Simulation summary

strontium hafnium oxide in Imma, #74
functional: r²SCAN
remark: doubtful: it includes the strain energy of another functional's geometry
energy of formation: -3.74 eV per atom
measured: SrHfO3 (Pnma): formation enthalpy -426.26 kcal/mol (298 K)

YSc2AlN4 in Pmmm, #47, S on the N site (next to 2 Al and 4 Sc), 1 in 16
functional: GGA-PBE
remark: doubtful: it includes the strain energy of another functional's geometry
substitution energy: 0.98 eV